First-principles data

bare (0001) face of ruthenium, AlCl3 adsorbed on a full inhibitor layer of aniline (bound by aniline → C6H6N* + ½ H2; 1.9 per nm²), less one molecule per cell,, 1.57 nm² cell by r2SCAN+rVV10 -> closest Cl···Ru contact, Cl of the molecule to Ru of the surface 2.49 angstrom, closest Al···Ru contact, Al of the molecule to Ru of the surface 2.46 angstrom, height of the precursor Al atom above the topmost heavy atom of the undisturbed layer 0.0 angstrom, total Bader charge of the adsorbed molecule -0.04 e